{"compound": "Mg2AuIn2", "space_group": "I4/mmm", "method": "DFT (r2SCAN)", "interband ε2 at 3 eV": 4.4, "interband ε2 at 5 eV": 1.5}
{"compound": "Mg6Cu16Si7-type Hf6Ni16Ge7", "method": "DFT (r2SCAN)", "interband ε2 at 0.5 eV": 110, "interband ε2 at 0.75 eV": 61, "interband ε2 at 1 eV": 39, "interband ε2 at 1.25 eV": 22, "interband ε2 at 1.5 eV": 18, "interband ε2 at 2 eV": 23}